First-principles data

HfZr2CN2 (Immm) | r²SCAN | room-temperature resistivity 13.0 μΩ·cm
rhombohedral BaCaIrGa (#160) | GGA-PBEsol | room-temperature resistivity 88.2 μΩ·cm
orthorhombic Ti5Mo3 (#65) | r²SCAN | room-temperature resistivity 43.5 μΩ·cm
tetragonal RhAl5 (#123) | r²SCAN | room-temperature resistivity 7.9 μΩ·cm
Ti2AuZn (I4/mmm) | GGA-PBEsol | room-temperature resistivity 23.2 μΩ·cm
trigonal Li5Zn4 (#164) | GGA-PBEsol | room-temperature resistivity 11.1 μΩ·cm
B19 WIr | r²SCAN | room-temperature resistivity 11.7 μΩ·cm
L12 ScRh3 | r²SCAN | room-temperature resistivity 14.3 μΩ·cm